Simulation summary

Calculations on ThCl2 in P-3m1, No. 164 with r2SCAN+rVV10 yield an exfoliation energy (E_exf) of 15.1 meV/Å².

With r2SCAN+rVV10, we obtain for ThAsPo2 in Cmcm, No. 63 an exfoliation energy (E_exf) of 23.6 meV/Å².

Calculations on Cd6Se5Br2 in I-4m2, No. 119 with r2SCAN+D4 yield an exfoliation energy (E_exf) of 10.4 meV/Å².

With optB86b-vdW, we obtain for YCuCl in P-3m1, No. 164 an exfoliation energy (E_exf) of 16.7 meV/Å².